Q: What does HSE06 give for the (110) surface of Cs2GeBr6 (space group Fm-3m) (11.3 Å film)?
A: The ionisation energy is 7.11 eV.

Q: What does WC give for a (0001) surface slab of VSn2 intermetallic (approx. thickness 7 Å, Pb instead of the outermost Sn)?
A: The vacuum work function is 3.84 eV.

Task: estimate the HSE06 result for Sc5Co2Au intermetallic (space group Fmmm, no. 69).
Answer: N(E) within ~0.4 eV of EF 0.662 states/eV per atom

Task: estimate the PBEsol result for Sr4Zn3F14 (strontium zinc fluoride) (space group P-62m, no. 189).
Answer: electron band mass 0.55 m0

Q: What does HSE06 give for the (10-10) ordered Ba0.5Sr0.5 surface (space group P-3m1, no. 164) (slab thickness = 7.4 Å) (remark: doubtful)?
A: The N(E) within ~0.2 eV of EF is 1.555 states/eV per atom.

Task: estimate the SevenNet-0 (machine-learned potential) result for Sr2NiPdSe4 (space group C2/m).
Answer: E_mix (ref. SrPdSe2 and SrNiSe2, both Cmcm) -1.572 meV per atom

Task: estimate the MACE-MPA-0 (machine-learned potential) result for a neutral missing Sn atom in MgTl2SnTe4 (magnesium thallium tin telluride) (space group I-42m, no. 121) (vs. pure elements, 32 atoms/cell).
Answer: E_f 1.33 eV

Task: estimate the HSE06 result for the (11-20) surface of LiSrZnF6 (lithium strontium zinc fluoride) (space group P312, no. 149) (slab thickness = 5.1 Å).
Answer: N(E) within ~0.2 eV of EF 0.555 states/eV per atom

Task: estimate the r²SCAN+D3(BJ)-ATM result for a neutral As-on-In antisite (site 2 of 3) in In3Al3P2As4 (space group P3m1, no. 156) (periodic cell with 48 atoms).
Answer: computed largest energy gap near the Fermi level 0.498 eV and computed energy gap between occupied and unoccupied states 0.498 eV

Task: estimate the HSE06 result for Ag2HgBr4 (silver mercury bromide) (space group Fmm2, no. 42).
Answer: length of lattice vector a 8.911 Å, b 8.906 Å, c 12.15 Å, ρ 5.071 g/cm^3, ⟨dNN⟩ 2.676 Å and mean nearest-neighbour (NN) distance of mercury for a coordination number of 4 2.657 Å

Q: What does PBEsol give for the (11-20) ordered TaW0.5Mo0.5C2 surface (space group P3m1, no. 156) (slab thickness = 4.4 Å)?
A: The E_surf is 3.45 J/m^2.

Task: estimate the HSE06 result for the (010) surface of Ti3AuAl2 (space group Cmmm) (5.9 Å film) (remark: doubtful: it includes the strain energy of another functional's geometry).
Answer: E_surf 1.99 J/m^2